Relaxed structures from a DFT study of an As vacancy near the interface of HfO2 on GaAs(110)

They can include metastable forms and reference structures, such as a clean host or a free molecule. Learned potentials proposed many of the starting structures, and made any amorphous part.

A periodic cell (As47Ga48H4Hf39O78, charge -2, net moment 1 μB), relaxed in r2SCAN:
216
Lattice="11.3358 0 0 0 12.0234 0 -0.0142 0.5917 27.5038" pbc="T T T"
As 7.05 0.126 0.013
Ga 8.21 2.29 0.091
As 1.244 0.119 0.308
As 6.89 4.388 0.278
As 1.321 4.055 0.437
Ga 2.829 2.063 0.452
Ga 8.696 10.385 0.491
Ga 8.509 6.167 0.635
Ga 2.656 10.164 0.575
As 1.279 8.095 0.716
As 7.339 8.324 0.664
Ga 2.623 6.047 0.794
Ga 5.847 0.195 2.227
As 9.812 2.185 2.212
Ga 0.018 0.236 2.419
As 4.292 2.126 2.44
Ga 5.663 4.182 2.422
As 4.305 10.246 2.383
Ga 11.319 4.088 2.485
As 4.309 6.212 2.512
Ga 5.699 8.242 2.526
As 9.95 6.141 2.578
As 9.956 10.255 2.574
Ga 11.256 8.204 2.715
Ga 8.52 2.159 4.341
As 7.073 0.172 4.385
As 7.075 4.148 4.437
Ga 2.865 10.237 4.431
As 1.425 0.211 4.45
Ga 2.916 2.163 4.484
As 1.454 4.152 4.457
Ga 2.855 6.184 4.519
Ga 8.476 6.153 4.537
As 7.097 8.195 4.527
Ga 8.495 10.221 4.539
As 1.457 8.207 4.583
Ga 5.675 0.167 6.42
As 9.918 2.174 6.39
Ga 0.016 0.182 6.495
As 4.261 2.167 6.52
Ga 0.029 4.167 6.485
Ga 5.681 4.168 6.476
As 4.264 6.172 6.52
As 9.934 6.174 6.505
Ga 5.666 8.191 6.524
As 4.24 10.197 6.463
As 9.928 10.195 6.534
Ga 0.014 8.188 6.583
Ga 8.506 2.167 8.427
As 7.078 12.177 8.426
Ga 2.818 2.183 8.532
As 1.424 4.192 8.501
As 7.096 4.171 8.472
Ga 8.509 6.176 8.514
As 7.075 8.184 8.531
Ga 2.81 10.188 8.492
As 1.401 12.198 8.527
Ga 2.902 6.164 8.591
As 1.438 8.15 8.562
Ga 8.527 10.173 8.573
As 9.949 2.189 10.42
Ga 5.588 4.245 10.43
Ga 5.605 12.191 10.406
As 4.208 2.215 10.544
As 9.923 6.148 10.517
Ga 5.567 8.11 10.504
As 4.192 10.169 10.5
Ga 0.086 4.167 10.597
Ga 0.07 8.101 10.628
As 10.015 10.143 10.564
Ga 0.027 12.22 10.608
As 4.112 6.149 10.698
As 7.24 12.157 12.232
Ga 8.489 2.24 12.377
As 7.009 4.157 12.435
Ga 8.384 6.152 12.426
As 7.016 8.181 12.482
Ga 2.688 10.135 12.5
Ga 8.542 10.094 12.524
As 1.481 0.33 12.619
As 1.51 7.89 12.623
Ga 2.915 2.545 12.679
Ga 2.626 5.283 13.357
Ga 5.611 12.05 13.927
As 9.852 2.233 14.393
Ga 11.18 8.21 14.366
As 4.093 10.186 14.436
As 9.631 6.246 14.513
Ga 5.652 8.26 14.529
Ga 11.183 12.246 14.48
As 4.37 2.055 14.614
Ga 5.767 4.102 14.561
As 9.814 10.214 14.66
Ga 11.055 4.286 14.776
O 1.357 5.269 14.948
As 4.441 6.128 14.934
O 6.427 11.625 15.593
H 6.572 8.507 15.771
O 7.075 4.084 15.978
O 0.458 8.064 16.274
O 0.201 0.627 16.409
H 11.261 3.8 16.373
Hf 4.391 11.905 16.643
Hf 1.642 6.329 16.664
Hf 8.345 5.553 16.776
O 8.675 7.938 17.23
Hf 10.396 2.28 17.27
Hf 10.268 9.071 17.315
Hf 7.271 11.6 17.337
O 5.856 1.146 17.501
O 3.118 1.178 17.495
O 8.498 1.264 17.506
O 8.98 3.759 17.489
O 6.574 6.272 17.465
O 2.742 10.744 17.49
Hf 6.954 2.824 17.622
O 2.867 4.897 17.56
O 3.183 7.483 17.601
O 5.097 3.782 17.84
O 5.389 10.485 17.827
O 9.009 10.646 17.816
O 0.291 5.689 17.894
Hf 4.635 5.922 17.898
Hf 1.31 12.22 18.034
O 1.106 2.468 18.151
Hf 3.196 3.04 18.334
Hf 3.705 9.291 18.478
O 0.063 10.486 18.701
O 8.777 5.994 18.756
Hf 7.443 7.588 18.905
O 10.783 1.043 18.989
O 10.676 7.97 19.043
O 5.258 7.763 19.183
O 7.312 11.827 19.46
Hf 9.391 11.752 19.545
Hf 10.624 5.896 19.585
O 7.157 3.214 19.664
O 10.521 3.673 19.778
O 2.152 9.074 19.862
O 7.665 9.285 19.881
O 1.907 0.685 19.989
O 4.316 2.167 20.04
O 2.242 3.811 19.993
O 4.885 5.235 19.965
O 4.178 10.405 20.21
Hf 0.705 2.463 20.353
Hf 0.161 9.193 20.365
Hf 6.278 10.534 20.578
O 7.237 6.843 20.802
O 8.989 1.328 20.917
Hf 5.524 3.474 20.932
Hf 8.808 3.478 20.892
O 0.672 6.399 21.034
O 10.13 10.67 21.079
Hf 3.476 0.604 21.219
O 9.396 5.392 21.215
Hf 5.251 6.825 21.2
Hf 2.286 5.181 21.544
O 3.286 7.094 21.453
O 5.424 12.145 21.58
O 10.061 8.107 21.676
Hf 3.125 9.189 21.731
O 5.286 8.858 21.845
O 0.182 1.317 22.044
O 0.954 3.709 22.108
O 7.224 4.367 22.096
O 4.1 4.28 22.243
O 1.145 8.949 22.237
O 7.53 10.892 22.302
O 2.915 1.862 22.606
Hf 8.168 6.3 22.556
O 3.067 11.08 22.574
O 5.94 2.342 22.698
Hf 9.191 9.624 22.718
Hf 9.689 0.936 22.809
O 9.335 3.035 22.82
Hf 0.198 7.275 23.043
O 5.86 6.531 23.148
O 7.739 8.305 23.311
O 1.784 5.925 23.371
Hf 6.271 12.294 23.366
O 9.988 6.092 23.612
Hf 0.979 2.424 23.709
O 10.032 11.182 23.78
Hf 5.799 8.667 23.876
O 3.535 8.837 23.936
O 7.925 1.165 24.005
Hf 4.233 3.057 23.954
Hf 7.597 3.207 23.962
O 10.238 8.636 24.177
O 5.548 10.623 24.278
O 4.618 0.978 24.497
O 7.811 5.348 24.461
O 10.729 1.478 24.576
Hf 3.436 11.412 24.553
O 1.726 12.452 24.668
O 2.432 3.235 24.836
O 4.009 5.066 24.781
O 0.187 4.255 24.884
O 5.932 3.558 25.001
Hf 5.825 5.709 25.164
O 0.873 7.305 25.157
Hf 2.03 5.273 25.27
O 0.947 9.898 25.331
Hf 9.815 5.109 25.36
Hf 11.296 11.701 25.378
O 5.705 7.646 25.54
Hf 2.541 8.563 25.651
O 8.814 3.392 25.768
Hf 10.719 8.6 26.072
O 3.414 10.335 26.306
O 3.104 6.798 26.415
O 9.736 6.799 26.564
O 9.999 10.46 26.593
H 3.878 2.633 26.808
H 6.422 8.874 26.972

A periodic cell (As47Ga48H4Hf39O78, net moment 1 μB), relaxed in r2SCAN:
216
Lattice="11.3358 0 0 0 12.0234 0 -0.0142 0.5917 27.5038" pbc="T T T"
As 7.049 0.123 0.025
Ga 8.2 2.286 0.104
As 1.247 0.121 0.313
As 6.89 4.385 0.291
Ga 2.83 2.066 0.46
As 1.321 4.052 0.467
Ga 8.695 10.379 0.494
Ga 8.51 6.163 0.637
Ga 2.659 10.165 0.576
As 1.29 8.092 0.724
As 7.339 8.319 0.668
Ga 2.627 6.042 0.808
Ga 5.852 0.207 2.234
As 9.816 2.197 2.236
Ga 0.017 0.248 2.417
As 4.297 2.136 2.448
Ga 5.665 4.188 2.43
As 4.315 10.256 2.383
Ga 11.322 4.097 2.516
As 4.316 6.218 2.53
Ga 5.702 8.249 2.526
As 9.958 6.151 2.581
As 9.96 10.264 2.575
Ga 11.261 8.215 2.71
As 1.433 0.235 4.446
As 7.086 0.198 4.396
Ga 8.53 2.184 4.358
As 7.081 4.169 4.45
Ga 2.875 10.266 4.416
Ga 2.922 2.183 4.484
As 1.461 4.172 4.508
Ga 2.861 6.2 4.527
Ga 8.485 6.17 4.527
As 7.105 8.21 4.528
Ga 8.499 10.24 4.531
As 1.479 8.228 4.57
Ga 5.7 0.21 6.424
As 9.938 2.207 6.421
As 4.26 10.242 6.449
Ga 0.032 0.214 6.478
As 4.264 2.199 6.527
Ga 0.041 4.195 6.54
Ga 5.687 4.187 6.476
As 4.272 6.197 6.543
As 9.952 6.205 6.497
Ga 0.032 8.22 6.545
Ga 5.662 8.23 6.505
As 9.957 10.222 6.512
As 7.143 0.192 8.415
As 1.415 0.214 8.516
Ga 2.851 2.196 8.545
Ga 8.541 2.214 8.455
As 7.106 4.204 8.476
Ga 8.494 6.225 8.459
As 1.463 8.222 8.532
As 7.096 8.239 8.492
Ga 8.569 10.217 8.535
Ga 2.853 10.256 8.47
As 1.432 4.214 8.621
Ga 2.85 6.212 8.56
Ga 5.729 12.231 10.407
As 4.266 2.177 10.533
As 9.948 2.21 10.506
Ga 5.681 4.162 10.48
As 9.861 6.272 10.479
Ga 0.055 8.185 10.528
Ga 5.664 8.269 10.486
As 10.013 10.211 10.549
As 4.24 10.253 10.478
Ga 0.063 0.227 10.585
Ga 11.225 4.268 10.566
As 4.29 6.193 10.565
H 0.433 4.409 12.247
As 7.302 12.24 12.302
Ga 8.349 6.275 12.411
Ga 8.578 2.306 12.547
As 7.072 4.209 12.47
As 7.029 8.3 12.484
Ga 2.77 10.231 12.475
Ga 8.592 10.175 12.545
As 1.453 8.114 12.576
As 1.458 12.285 12.622
Ga 2.975 2.241 12.656
Ga 3.207 6.407 12.77
Ga 11.3 4.482 14.01
Ga 5.646 12.1 13.973
As 9.682 6.257 14.408
Ga 11.165 8.221 14.415
As 4.12 10.231 14.437
As 10.089 2.42 14.508
Ga 5.747 4.14 14.53
Ga 5.703 8.344 14.545
Ga 11.198 12.288 14.54
As 4.367 2.086 14.65
As 9.845 10.249 14.667
As 4.431 6.213 14.83
O 1.291 5.231 15.034
O 6.451 11.622 15.622
H 6.632 8.546 15.778
O 7.045 4.121 15.957
O 0.428 8.037 16.281
O 0.153 0.586 16.465
Hf 8.35 5.59 16.741
Hf 1.572 6.234 16.666
Hf 4.387 11.893 16.673
O 8.672 7.882 17.198
Hf 10.257 9.044 17.338
Hf 10.362 2.266 17.406
O 9.028 3.796 17.387
O 6.53 6.279 17.422
Hf 7.263 11.596 17.382
O 3.087 1.159 17.492
O 5.86 1.165 17.502
O 2.739 10.716 17.494
O 8.516 1.285 17.558
Hf 6.932 2.849 17.608
O 2.864 4.885 17.572
O 3.183 7.452 17.608
O 5.08 3.773 17.834
O 0.165 5.535 17.823
O 5.386 10.488 17.842
O 9.004 10.637 17.816
Hf 4.62 5.918 17.975
Hf 1.295 12.165 18.049
O 1.05 2.476 18.117
Hf 3.171 3.017 18.335
Hf 3.684 9.249 18.491
O 8.724 5.955 18.744
O 0.061 10.412 18.709
Hf 7.411 7.561 18.91
O 10.787 0.966 19.038
O 10.656 7.899 19.029
O 5.248 7.744 19.201
O 7.302 11.808 19.483
O 7.154 3.208 19.646
Hf 10.585 5.835 19.557
Hf 9.375 11.692 19.594
O 10.46 3.57 19.721
O 7.661 9.271 19.849
O 2.145 9.033 19.867
O 1.907 0.696 19.977
O 4.306 2.154 20.029
O 2.214 3.783 19.99
O 4.883 5.227 19.954
O 4.168 10.369 20.222
Hf 0.689 2.428 20.382
Hf 0.154 9.107 20.374
Hf 6.262 10.496 20.593
O 7.226 6.825 20.807
O 8.974 1.278 20.946
Hf 5.516 3.448 20.931
Hf 8.785 3.428 20.911
O 0.658 6.378 20.986
O 10.136 10.594 21.09
Hf 3.468 0.589 21.227
O 9.397 5.336 21.196
Hf 5.241 6.788 21.249
Hf 2.254 5.165 21.538
O 3.276 7.067 21.456
O 5.415 12.123 21.573
O 10.035 8.05 21.696
Hf 3.119 9.166 21.746
O 5.284 8.825 21.856
O 0.169 1.292 22.063
O 0.912 3.69 22.1
O 7.216 4.35 22.097
O 4.1 4.284 22.221
O 1.135 8.908 22.239
O 7.519 10.854 22.306
O 2.901 1.864 22.592
Hf 8.178 6.276 22.554
O 3.051 11.065 22.575
O 5.928 2.328 22.687
Hf 9.188 9.591 22.739
Hf 9.674 0.916 22.847
O 9.321 3.011 22.839
Hf 0.187 7.246 23.062
O 5.858 6.511 23.171
O 7.737 8.274 23.325
O 1.76 5.889 23.367
Hf 6.258 12.277 23.366
O 9.986 6.048 23.61
Hf 0.961 2.414 23.726
O 10.024 11.158 23.797
Hf 4.221 3.054 23.943
Hf 5.8 8.656 23.892
O 3.531 8.817 23.938
O 7.905 1.147 24.02
Hf 7.585 3.194 23.981
O 10.242 8.604 24.189
O 5.535 10.612 24.28
O 4.604 0.97 24.483
O 7.804 5.333 24.466
O 10.718 1.462 24.599
Hf 3.424 11.403 24.557
O 1.718 12.447 24.671
O 2.427 3.223 24.834
O 3.998 5.062 24.769
O 0.181 4.235 24.906
O 5.914 3.545 25.003
Hf 5.814 5.697 25.178
O 0.881 7.283 25.164
Hf 2.024 5.262 25.281
O 0.95 9.882 25.336
Hf 9.804 5.091 25.372
Hf 11.296 11.683 25.393
O 5.693 7.636 25.553
Hf 2.549 8.549 25.661
O 8.8 3.377 25.781
Hf 10.726 8.584 26.087
O 3.414 10.326 26.31
O 3.105 6.78 26.43
O 9.737 6.785 26.571
O 10.003 10.441 26.607
H 3.879 2.643 26.819
H 6.419 8.869 26.979

A periodic cell (As47Ga48H4Hf39O78, net moment 1 μB), relaxed in r2SCAN:
216
Lattice="11.3358 0 0 0 12.0234 0 -0.0142 0.5917 27.5038" pbc="T T T"
As 7.047 0.122 0.027
Ga 8.197 2.285 0.103
As 1.246 0.119 0.312
As 6.888 4.385 0.288
Ga 2.828 2.065 0.46
As 1.32 4.051 0.468
Ga 8.693 10.376 0.493
Ga 8.509 6.161 0.637
Ga 2.657 10.163 0.576
As 1.288 8.09 0.725
As 7.337 8.317 0.667
Ga 2.625 6.04 0.808
Ga 5.85 0.206 2.236
As 9.813 2.196 2.236
Ga 0.015 0.246 2.415
As 4.296 2.136 2.448
Ga 5.664 4.189 2.429
As 4.313 10.254 2.384
Ga 11.319 4.096 2.516
As 4.313 6.217 2.528
Ga 5.701 8.247 2.525
As 9.956 6.15 2.58
As 9.958 10.263 2.574
Ga 11.259 8.214 2.712
As 1.433 0.233 4.442
As 7.083 0.196 4.398
Ga 8.527 2.183 4.357
As 7.08 4.168 4.449
Ga 2.873 10.262 4.417
Ga 2.919 2.183 4.481
As 1.458 4.172 4.508
Ga 2.86 6.2 4.527
Ga 8.484 6.17 4.527
As 7.103 8.209 4.527
Ga 8.496 10.238 4.53
As 1.475 8.227 4.573
Ga 5.69 0.205 6.423
As 9.935 2.208 6.421
Ga 0.024 0.212 6.467
As 4.262 2.201 6.525
Ga 0.038 4.198 6.54
Ga 5.685 4.194 6.475
As 4.269 6.198 6.541
As 9.951 6.207 6.496
Ga 5.666 8.225 6.508
As 4.257 10.235 6.451
As 9.954 10.22 6.511
Ga 0.035 8.219 6.555
As 7.137 0.188 8.412
As 1.411 0.201 8.504
Ga 2.814 2.197 8.518
Ga 8.531 2.214 8.452
As 7.106 4.208 8.474
Ga 8.498 6.228 8.461
As 1.462 8.209 8.545
As 7.095 8.238 8.499
Ga 2.851 10.239 8.472
Ga 8.568 10.208 8.534
As 1.429 4.226 8.622
Ga 2.882 6.212 8.584
Ga 5.73 12.211 10.401
As 4.293 2.209 10.473
As 9.936 2.205 10.502
Ga 5.679 4.242 10.475
As 9.865 6.272 10.483
Ga 5.651 8.245 10.489
As 4.236 10.242 10.482
As 10.011 10.197 10.549
Ga 11.218 4.261 10.567
As 4.257 6.219 10.614
Ga 0.074 8.178 10.565
Ga 0.043 12.244 10.552
H 0.427 4.356 12.248
As 7.302 12.239 12.296
Ga 8.348 6.281 12.409
Ga 8.571 2.311 12.547
As 7.068 4.216 12.468
As 7.015 8.296 12.493
Ga 2.762 10.157 12.479
Ga 8.586 10.164 12.542
Ga 3.208 1.856 12.602
As 1.483 8.052 12.589
As 1.425 12.229 12.614
Ga 3.002 6.027 12.847
Ga 11.279 4.491 14.016
Ga 5.658 12.055 13.972
As 9.68 6.274 14.406
Ga 11.179 8.236 14.394
As 4.115 10.217 14.443
As 10.075 2.425 14.516
Ga 5.757 4.198 14.537
As 4.376 2.106 14.647
Ga 5.706 8.322 14.575
Ga 11.175 12.297 14.565
As 9.837 10.252 14.666
As 4.431 6.226 14.882
O 1.28 5.211 15.053
O 6.443 11.628 15.624
H 6.649 8.599 15.788
O 7.061 4.112 15.952
O 0.426 8.038 16.276
O 0.149 0.591 16.474
Hf 8.362 5.591 16.747
Hf 1.562 6.234 16.673
Hf 4.384 11.885 16.679
O 8.683 7.878 17.199
Hf 10.264 9.042 17.336
Hf 10.362 2.272 17.424
O 9.026 3.796 17.401
O 6.551 6.27 17.43
Hf 7.265 11.596 17.385
O 3.087 1.167 17.478
O 5.857 1.167 17.49
O 2.741 10.72 17.5
O 8.516 1.284 17.565
Hf 6.931 2.853 17.606
O 2.85 4.888 17.59
O 3.168 7.457 17.611
O 5.072 3.767 17.808
O 0.149 5.531 17.821
O 5.385 10.491 17.845
O 9.004 10.636 17.815
Hf 4.616 5.925 17.93
O 1.052 2.474 18.125
Hf 1.296 12.168 18.054
Hf 3.171 3.021 18.342
Hf 3.683 9.245 18.495
O 0.063 10.415 18.71
O 8.731 5.96 18.752
Hf 7.414 7.56 18.909
O 10.788 0.964 19.045
O 10.666 7.899 19.029
O 5.248 7.744 19.187
O 7.298 11.808 19.48
O 7.152 3.208 19.643
Hf 10.586 5.836 19.563
Hf 9.373 11.69 19.595
O 10.459 3.564 19.72
O 7.663 9.274 19.847
O 4.892 5.22 19.94
O 2.145 9.034 19.87
O 1.911 0.696 19.978
O 4.308 2.155 20.026
O 2.213 3.78 19.999
O 4.169 10.368 20.223
Hf 0.69 2.426 20.39
Hf 0.155 9.11 20.376
Hf 6.262 10.493 20.594
O 7.226 6.829 20.807
O 8.971 1.275 20.947
Hf 8.783 3.425 20.91
Hf 5.516 3.452 20.928
O 0.658 6.378 20.992
O 10.136 10.594 21.091
Hf 3.472 0.591 21.229
O 9.398 5.332 21.198
Hf 5.237 6.779 21.235
Hf 2.253 5.166 21.541
O 3.275 7.066 21.453
O 5.417 12.124 21.571
O 10.035 8.05 21.695
Hf 3.12 9.165 21.747
O 5.284 8.82 21.85
O 0.168 1.289 22.067
O 0.907 3.691 22.104
O 7.214 4.349 22.094
O 4.101 4.289 22.219
O 1.135 8.908 22.241
O 7.518 10.852 22.306
O 2.9 1.867 22.59
Hf 8.175 6.275 22.552
O 3.051 11.066 22.574
O 5.926 2.327 22.689
Hf 9.188 9.59 22.739
Hf 9.672 0.914 22.848
O 9.318 3.009 22.838
Hf 0.186 7.246 23.063
O 5.857 6.509 23.164
O 7.737 8.272 23.325
O 1.759 5.889 23.37
Hf 6.256 12.276 23.366
O 9.984 6.048 23.61
Hf 0.957 2.415 23.73
O 10.022 11.157 23.798
Hf 4.22 3.054 23.942
Hf 5.799 8.653 23.885
O 3.529 8.816 23.936
O 7.903 1.145 24.021
Hf 7.582 3.193 23.98
O 10.242 8.603 24.189
O 5.532 10.61 24.276
O 4.601 0.968 24.483
O 7.802 5.331 24.463
O 10.716 1.461 24.601
Hf 3.423 11.401 24.557
O 1.717 12.446 24.67
O 2.426 3.222 24.836
O 3.995 5.061 24.767
O 0.179 4.233 24.907
O 5.911 3.544 25.003
Hf 5.811 5.697 25.174
O 0.879 7.282 25.166
Hf 2.023 5.261 25.283
O 0.949 9.88 25.336
Hf 9.802 5.091 25.371
Hf 11.295 11.681 25.393
O 5.69 7.635 25.548
Hf 2.549 8.547 25.661
O 8.798 3.376 25.78
Hf 10.725 8.583 26.088
O 3.413 10.324 26.311
O 3.104 6.778 26.43
O 9.735 6.784 26.571
O 10.002 10.44 26.607
H 3.878 2.642 26.819
H 6.417 8.866 26.978

A periodic cell (As47Ga48H4Hf39O78, charge -2, net moment 1 μB), relaxed in r2SCAN:
216
Lattice="11.3358 0 0 0 12.0234 0 -0.0142 0.5917 27.5038" pbc="T T T"
As 7.055 0.126 0.027
Ga 8.208 2.292 0.1
As 1.247 0.118 0.312
As 6.889 4.389 0.278
Ga 2.832 2.065 0.466
As 1.323 4.054 0.462
Ga 8.701 10.378 0.493
Ga 8.514 6.161 0.633
Ga 2.662 10.162 0.574
As 1.286 8.091 0.718
As 7.341 8.318 0.666
Ga 2.63 6.044 0.802
Ga 5.855 0.206 2.243
As 9.815 2.197 2.235
Ga 0.019 0.245 2.425
Ga 5.67 4.189 2.429
As 4.313 10.255 2.386
As 4.296 2.136 2.455
Ga 11.325 4.096 2.521
As 4.313 6.217 2.526
Ga 5.704 8.248 2.534
As 9.955 6.15 2.58
As 9.958 10.262 2.579
Ga 11.264 8.213 2.717
As 7.08 0.194 4.405
Ga 8.529 2.182 4.369
Ga 2.872 10.261 4.432
As 1.429 0.232 4.455
Ga 2.921 2.181 4.503
As 1.454 4.169 4.514
As 7.076 4.166 4.451
Ga 2.861 6.197 4.537
Ga 8.484 6.169 4.539
As 7.098 8.209 4.539
Ga 8.499 10.237 4.549
As 1.472 8.224 4.581
Ga 5.684 0.203 6.444
As 9.934 2.201 6.427
Ga 0.031 0.209 6.505
As 4.249 2.196 6.549
Ga 5.678 4.187 6.49
As 9.946 6.206 6.506
Ga 5.652 8.225 6.53
As 4.241 10.236 6.468
As 9.951 10.219 6.53
Ga 0.038 4.194 6.565
As 4.257 6.192 6.551
Ga 0.035 8.217 6.582
As 7.118 12.202 8.43
As 1.401 0.21 8.544
Ga 8.515 2.2 8.46
As 7.103 4.202 8.476
Ga 8.47 6.235 8.467
As 7.067 8.241 8.522
Ga 2.831 10.239 8.511
Ga 2.844 2.196 8.601
As 1.421 4.22 8.638
Ga 2.888 6.207 8.627
As 1.449 8.2 8.571
Ga 8.557 10.206 8.567
Ga 5.62 4.209 10.447
Ga 5.664 12.238 10.418
As 9.911 2.186 10.504
As 9.828 6.286 10.483
Ga 5.586 8.207 10.51
As 4.208 10.234 10.517
As 4.235 2.201 10.594
Ga 11.157 4.26 10.556
Ga 0.082 8.168 10.632
As 10.011 10.192 10.575
Ga 0.06 12.242 10.648
As 4.211 6.187 10.668
H 0.273 4.398 12.248
As 7.272 12.216 12.289
Ga 8.304 6.259 12.416
Ga 8.513 2.302 12.534
As 7.011 4.205 12.473
As 6.974 8.277 12.511
Ga 2.664 10.162 12.501
As 1.53 0.336 12.62
As 1.54 7.928 12.601
Ga 8.556 10.144 12.557
Ga 2.851 2.631 12.722
Ga 2.861 5.501 12.958
Ga 5.604 12.095 13.949
Ga 11.212 4.473 14.002
Ga 11.197 8.233 14.338
As 9.652 6.286 14.413
As 4.087 10.222 14.442
As 10.045 2.385 14.491
Ga 11.228 12.279 14.467
As 4.366 2.076 14.644
Ga 5.734 4.141 14.59
Ga 5.65 8.299 14.599
As 9.855 10.249 14.665
As 4.415 6.178 14.943
O 1.229 5.164 15.059
O 6.45 11.626 15.601
H 6.607 8.593 15.808
O 7.097 4.097 15.978
O 0.439 8.026 16.259
O 0.18 0.579 16.435
Hf 1.578 6.24 16.633
Hf 4.392 11.916 16.637
Hf 8.388 5.566 16.74
O 8.703 7.888 17.198
Hf 10.374 2.232 17.338
Hf 10.284 9.049 17.297
O 9.086 3.784 17.402
Hf 7.26 11.575 17.352
O 3.102 1.168 17.501
O 5.879 1.153 17.505
O 8.529 1.268 17.546
O 6.591 6.259 17.452
O 2.745 10.73 17.484
Hf 6.946 2.835 17.606
O 2.862 4.894 17.578
O 3.182 7.475 17.6
O 5.094 3.766 17.829
O 0.198 5.558 17.837
O 5.398 10.494 17.836
O 9.008 10.629 17.814
Hf 4.627 5.94 17.86
Hf 1.308 12.179 18.029
O 1.055 2.482 18.107
Hf 3.189 3.034 18.32
Hf 3.698 9.267 18.463
O 8.766 5.96 18.748
O 0.075 10.427 18.689
Hf 7.45 7.561 18.887
O 10.795 0.979 19.02
O 10.686 7.913 19.02
O 5.268 7.754 19.174
O 7.312 11.818 19.471
O 7.174 3.212 19.642
Hf 10.615 5.846 19.557
Hf 9.379 11.705 19.562
O 10.494 3.605 19.765
O 2.158 9.043 19.858
O 7.667 9.274 19.852
O 1.913 0.692 19.974
O 4.319 2.157 20.031
O 2.229 3.783 19.985
O 4.891 5.222 19.953
O 4.169 10.392 20.206
Hf 0.702 2.434 20.362
Hf 0.165 9.133 20.351
Hf 6.269 10.507 20.564
O 7.246 6.832 20.793
O 8.985 1.293 20.934
Hf 8.803 3.442 20.903
Hf 5.526 3.468 20.912
O 0.675 6.375 21.005
O 10.142 10.614 21.072
Hf 3.482 0.588 21.208
O 9.403 5.354 21.204
Hf 5.255 6.809 21.183
Hf 2.284 5.163 21.532
O 3.291 7.073 21.455
O 5.427 12.126 21.568
O 10.051 8.065 21.678
Hf 3.126 9.172 21.726
O 5.288 8.845 21.836
O 0.181 1.295 22.052
O 0.948 3.687 22.102
O 7.224 4.351 22.092
O 4.1 4.259 22.228
O 1.144 8.918 22.229
O 7.534 10.866 22.294
Hf 8.178 6.282 22.541
O 2.914 1.844 22.597
O 3.063 11.065 22.565
O 5.945 2.327 22.689
Hf 9.198 9.601 22.716
Hf 9.686 0.921 22.826
O 9.334 3.016 22.835
Hf 0.199 7.249 23.039
O 5.862 6.518 23.136
O 7.745 8.284 23.309
O 1.778 5.895 23.362
Hf 6.274 12.276 23.354
O 9.992 6.064 23.607
Hf 0.982 2.406 23.711
O 10.037 11.163 23.782
Hf 4.234 3.043 23.939
Hf 5.806 8.653 23.864
O 3.536 8.828 23.934
O 7.921 1.147 24.013
Hf 7.591 3.192 23.964
O 10.247 8.613 24.174
O 5.55 10.609 24.269
O 4.62 0.962 24.485
O 7.811 5.332 24.453
Hf 3.44 11.396 24.544
O 10.734 1.463 24.587
O 1.73 12.436 24.667
O 2.438 3.219 24.832
O 4.006 5.059 24.764
O 0.19 4.239 24.896
O 5.925 3.546 24.997
Hf 5.822 5.7 25.149
O 0.883 7.287 25.153
Hf 2.032 5.26 25.27
O 0.952 9.881 25.33
Hf 9.812 5.093 25.359
Hf 11.303 11.685 25.382
O 5.704 7.636 25.531
Hf 2.55 8.55 25.651
O 8.809 3.381 25.774
Hf 10.727 8.585 26.069
O 3.417 10.325 26.304
O 3.107 6.783 26.42
O 9.739 6.786 26.561
O 10.004 10.443 26.595
H 3.879 2.64 26.821
H 6.423 8.869 26.975
